Calculated properties

When platinum thermal ALD on the Pt(111) surface by alternating Pt(CH2CHCH2)2 and HCOOH pulses (doses: 10 Pa for 2 s then 100 Pa for 10 s, with 5 s purges) is calculated with a mean-field microkinetic model on RPBE//rev-vdW-DF2 (worse than guessing on published processes) (remark: this model missed its lab check; the precursor already loosens a ligand as it lands; the model has no sink for the precursor's carbon, so any that stays limits growth; no growth of Pt, with solid C favoured; that may be false, as this functional puts deposition too far uphill), the net growth per cycle of platinum at a deposition temperature of 100 °C is 0.00 atoms/nm².